{"formula": "C6H8B2O4", "sg": "P-1", "xc": "TM", "remark": "doubtful: it includes the strain energy of another functional's geometry", "enthalpy of formation [eV/atom]": -0.7}
{"formula": "Heusler MnNi2Sb", "sg": "Fm-3m", "xc": "WC", "remark": "doubtful: it includes the strain energy of another functional's geometry", "enthalpy of formation [eV/atom]": 0.0}
{"formula": "CuCo4Ni3", "sg": "C2/m", "xc": "SevenNet-l3i5 (machine-learned potential)", "enthalpy of formation [eV/atom]": 0.0}
{"formula": "CoCu2Pt2", "sg": "P-3m1", "xc": "OFR2", "average DOS within approximately ±0.2 eV of the Fermi level [states/eV per atom]": 0.758, "near-EF spin polarization [%]": -52.14, "maximum spin magnetic moment on a single atom [μB]": 1.901}
{"formula": "CuTiZr", "sg": "P4/nmm", "xc": "DFT-r2SCAN", "average volume per atom [A^3/atom]": 17}
{"formula": "AlCa8CdHg6", "sg": "Cmmm", "xc": "DFT-PBEsol", "enthalpy of formation [eV/atom]": -0.5}
{"formula": "HfNbSe3Te", "sg": "P3m1", "xc": "r2SCAN+rVV10", "average volume per atom [A^3/atom]": 25}
{"formula": "Pt2CoAl4", "sg": "P4/mmm", "xc": "DFT-r2SCAN", "theoretical bandgap energy [eV]": 0.0}
{"formula": "O7Y5", "sg": "C2/m", "case": "+1.5% [010] uniaxial strain", "xc": "WC", "average DOS within approximately ±0.4 eV of the Fermi level [states/eV per atom]": 0.140}
{"formula": "TmNiGe", "sg": "P63/mmc", "case": "on the lattice of TmAuGe", "xc": "PBEsol+DMFT", "long-time d-shell moment in the paramagnet (maximum over sites) [μB]": 0.111, "largest instantaneous d-shell magnetic moment [μB]": 1.026, "quasiparticle mass enhancement": 1.338}
{"formula": "Al2C2Cr3Nb", "sg": "P3m1", "xc": "DFT-r2SCAN", "average volume per atom [A^3/atom]": 12}
{"formula": "La2FeIr4Ge3", "sg": "P-4m2", "xc": "DFT-PBEsol", "remark": "not the ground state", "enthalpy of formation [eV/atom]": -0.7}